Simulation summary

GGA-PBEsol gives a neutral Pd vacancy (site 1 of 2) in Pd2SnTe3Se3 (Cm) (27-atom cell) a largest shift of a host atom of 0.512 Å.
r²SCAN predicts that a neutral O interstitial in RuAgO3 (Pmmm) (30-atom cell) has a largest shift of a host atom of 0.737 Å.
r²SCAN gives a neutral missing Ge atom (v(Ge)) (site 9 of 11) in trigonal ordered Sn₀.₂₅Ge₀.₆₈₇₅Si₀.₀₆₂₅ (P3m1) (48-site supercell) a largest shift of a host atom of 2.043 Å.
r²SCAN predicts that a neutral O interstitial in LaPd2O4 (I41/a) (28-atom cell) has a largest shift of a host atom of 0.675 Å.
r²SCAN predicts that a neutral C interstitial (Cᵢ) in hexagonal MgLaSn (P6₃/mmc) (36-site supercell) has a largest shift of a host atom of 0.221 Å.
r²SCAN gives a neutral Sc interstitial (Scᵢ) in rhombohedral Sc₈C₃Se₃O (R-3m) (30-site supercell) (remark: doubtful: the result may have an error that comes from the set-up or the analysis) a largest shift of a host atom of 2.142 Å.
r2SCAN+rVV10 gives a neutral Ta interstitial in Ta3RuSe8 (Cm) (24-atom cell) a largest shift of a host atom of 0.484 Å.
r²SCAN gives a neutral missing La atom (v(La)) (site 3 of 5) in tetragonal La₁₂Y₃In (P4/mmm) (32-site supercell) (remark: doubtful: the cells may differ in a second way, such as a distortion that only some of them made, so their differences needn't come from the stated change) a largest shift of a host atom of 1.155 Å.
r²SCAN predicts that a neutral As interstitial in AgAsO3 (R-3) (30-atom cell) has a largest shift of a host atom of 1.860 Å.
r²SCAN predicts that a neutral H interstitial (Hᵢ) in tetragonal VCuAl (I4mm) (27-site supercell) has a largest shift of a host atom of 0.114 Å.
r²SCAN predicts that a neutral In interstitial (Inᵢ) in rhombohedral In₄GaAl₂As₇ (R3m) (42-site supercell) has a largest shift of a host atom of 2.423 Å.
r²SCAN predicts that a neutral Au interstitial (Auᵢ) in tetragonal Zr₄AuGa (P4/mcc) (24-site supercell) has a largest shift of a host atom of 0.581 Å.